Simulation summary

LDA+U, by the generalised Bloch theorem predicts that orthorhombic Sr$_2$RhO$_5$ (space group Pna2$_1$, #33) has a period of the spin spiral, by the generalised Bloch theorem of 9 Å.

LDA, by the generalised Bloch theorem gives hexagonal FeIr$_3$ (space group P6$_3$/mmc, #194) a period of the spin spiral, by the generalised Bloch theorem of 8 Å.